Simulation summary

formula & space group & case & theory & remark & result \\
\hline
RbK4CuO2Te & P4/mmm & - & MACE-MPA-0 (machine-learned potential) & - & energy of formation -1.1 eV/atom \\
Ti$_{4}$C$_{2}$PS & P$\bar{6}$m2 & - & SevenNet-l3i5 (machine-learned potential) & - & volume 13 Å³/atom \\
SnAu$_{2}$Sc & P4/mmm & - & HISS+SOC & - & density of states within about 0.2 eV of the Fermi level 0.416 states/eV per atom; mean Fermi velocity 7.468 10⁵ m/s \\
ZnRhSc$_{2}$ & P4/mmm & - & r²SCAN+rVV10 & - & density of states within about 0.2 eV of the Fermi level 0.506 states/eV per atom \\
CuLa & P6$_{3}$/mmc & in the LaIr lattice & rSCAN & doubtful & mean Fermi velocity 2.714 10⁵ m/s \\
AlCr & Pm$\bar{3}$m & - & hybrid DFT (HSE06) & not the ground state & computed band gap 0.0 eV \\
AlCa$_{2}$N$_{4}$ & I4/mmm & in the Ca$_{2}$AlO$_{4}$ lattice & hybrid DFT (HSE06) & - & computed band gap 0.0 eV \\
NbTa$_{5}$N$_{6}$ & P$\bar{6}$2m & - & PET-OMat-S (machine-learned potential) & - & transverse speed of sound in a polycrystal 3.579 km/s; elastic Debye temperature 537.6 K \\
Al$_{3}$AuZr$_{3}$Si$_{2}$ & P$\bar{6}$2m & - & DFT (PBEsol) & doubtful & resistivity from phonons at 300 K (in the basal plane) 169.7 μΩ cm; resistivity from phonons at 300 K (along c) 178.4 μΩ cm; electron-phonon coupling constant λ 1.198; electrons' mean free path at 300 K 2.533 nm \\
NiNb$_{3}$ & Pm$\bar{3}$n & - & DFT (PBEsol) & without LO-TO splitting & top optical phonon 276 cm-1 \\
HfAl2Si & I4/mmm & - & hybrid DFT (HSE06) & - & lowest optical phonon at the zone centre (negative if imaginary) 132.6 cm⁻¹ \\
HfTiRuPtSb₂ & Cc & +2.4% uniaxial deformation along [010], cell otherwise fixed & hybrid DFT (HSE06) & - & computed band gap 1.5 eV \\
Ga2AlB2P5 & Cm & - & DFT (PBEsol) & - & volume 16 Å³/atom \\
LaYSi$_{2}$ & Pmc2$_{1}$ & - & SOGGA & - & energy of formation -0.9 eV/atom \\
ZrS$_{3}$ & P2$_{1}$/m & biaxially strained by -2.4% in the (001) plane & GFN1-xTB (tight binding) & doubtful: it relaxed to a cell whose proportions differ from the given one's by over 8% & volume 18 Å³/atom \\
Hf$_{3}$Se$_{4}$Te$_{2}$ & C2/m & biaxially strained by -4.5% in the (100) plane & r²SCAN+D3(BJ) & - & volume 27 Å³/atom \\